First-principles data

tetragonal Pd2Ag2Zn [I4/mmm] | PBEsol | frequency of the lowest Γ-point optical mode (negative values denote imaginary frequencies): 90.72 cm-1
trigonal Cd3Zn3S2Se4 [P3m1], +1.6% uniaxial strain along [1-100], other dimensions held | HSE06 | frequency of the lowest Γ-point optical mode (negative values denote imaginary frequencies): 26.32 cm-1
cubic Rb2LiAsF6 [Fm-3m] | r2SCAN+D3(BJ)-ATM | frequency of the lowest Γ-point optical mode (negative values denote imaginary frequencies): -117.0 cm-1 | average ε∞: 2.483 | zero-frequency electronic refractive index (directional average): 1.576 | Δn (ne − no): 0.000
trigonal Hg2Zn4S3Se3 [P3m1] | PBEsol | frequency of the lowest Γ-point optical mode (negative values denote imaginary frequencies): 21.62 cm-1